{"compound": "triclinic CaSb₂Te₄", "space_group": "#2", "method": "r²SCAN+rVV10", "magnetization M [μB per atom]": 0.00}
{"compound": "tetragonal Al₂TeSe₂", "space_group": "#109", "method": "r2SCAN", "magnetization M [μB per atom]": 0.00}
{"compound": "triclinic Au₄Ag₅Li", "space_group": "#2", "method": "r2SCAN", "magnetization M [μB per atom]": 0.00}
{"compound": "EuGe2-type CaSi2", "space_group": "P-3m1", "method": "r2SCAN", "magnetization M [μB per atom]": 0.00}